First-principles data

According to HSE06 + spin-orbit coupling, positive charge carriers (holes) in ZnNiC4N4 (space group P42/mcm) (remark: The holes are so heavy that they may hop rather than move in bands, which the calculation assumes) has a (PF/τ)_max (300 K) of 1.9 ×10¹⁰ W/(m K² s), a (PF/τ)_max (600 K) of 1.1 ×10¹⁰ W/(m K² s) and a (PF/τ)_max (900 K) of 0.81 ×10¹⁰ W/(m K² s).
At the r2SCAN + spin-orbit coupling level, positive charge carriers (holes) in Sc2Te3 (space group P21/m) (remark: The undoped crystal's own electrons and holes change the coefficient by 10 μV/K or more up to 10¹⁸ per cm³ at 300 K, up to 10¹⁹ at 600 K and up to 10²⁰ at 900 K, and the second set's often at heavier doping and lower temperature too. Those values hang on the gap, and on giving electrons and holes the same relaxation time. r2SCAN usually makes a gap too narrow. HSE06 gives these bands a gap of 0.56 eV) shows a (PF/τ)_max (300 K) of 4.5 ×10¹⁰ W/(m K² s), a (PF/τ)_max (600 K) of 12 ×10¹⁰ W/(m K² s) and a (PF/τ)_max (900 K) of 20 ×10¹⁰ W/(m K² s).
At the r2SCAN + spin-orbit coupling level, holes in In2Te3 (space group I41md) shows a (PF/τ)_max (300 K) of 4.2 ×10¹⁰ W/(m K² s), a (PF/τ)_max (600 K) of 13 ×10¹⁰ W/(m K² s) and a (PF/τ)_max (900 K) of 21 ×10¹⁰ W/(m K² s).
According to r2SCAN + spin-orbit coupling, positive charge carriers (holes) in Y2O2CN2 (space group P-3m1) has a (PF/τ)_max (300 K) of 21 ×10¹⁰ W/(m K² s), a (PF/τ)_max (600 K) of 41 ×10¹⁰ W/(m K² s) and a (PF/τ)_max (900 K) of 53 ×10¹⁰ W/(m K² s).
At the HSE06 + spin-orbit coupling level, electron carriers in UCs2O2Cl4 (space group C2/m) (remark: The electrons are so heavy that they may hop rather than move in bands, which the calculation assumes) shows a (PF/τ)_max (300 K) of 1.9 ×10¹⁰ W/(m K² s), a (PF/τ)_max (600 K) of 1.0 ×10¹⁰ W/(m K² s) and a (PF/τ)_max (900 K) of 0.72 ×10¹⁰ W/(m K² s).
At the r2SCAN + spin-orbit coupling level, electrons in TeO2 (space group C2/c) shows a (PF/τ)_max (300 K) of 8.2 ×10¹⁰ W/(m K² s), a (PF/τ)_max (600 K) of 29 ×10¹⁰ W/(m K² s) and a (PF/τ)_max (900 K) of 54 ×10¹⁰ W/(m K² s).
According to r2SCAN + spin-orbit coupling, electron carriers in PtCuPS2 (space group Cmc21) (remark: The undoped crystal's own electrons and holes change the coefficient by 10 μV/K or more up to 10¹⁹ per cm³ at 300 K, up to 10²⁰ at 600 K and up to 10²⁰ at 900 K, and the second set's often at heavier doping and lower temperature too. Those values hang on the gap, and on giving electrons and holes the same relaxation time. r2SCAN usually makes a gap too narrow. HSE06 gives these bands a gap of 0.71 eV) has a peak relaxation-time-normalized power factor at 300 K with S at least 100 μV K⁻¹ in absolute value of 19 ×10¹⁰ W/(m K² s).
At the HSE06 + spin-orbit coupling level, electron carriers in ZnN6 (space group C2) shows a (PF/τ)_max (300 K) of 11 ×10¹⁰ W/(m K² s), a (PF/τ)_max (600 K) of 19 ×10¹⁰ W/(m K² s) and a (PF/τ)_max (900 K) of 21 ×10¹⁰ W/(m K² s).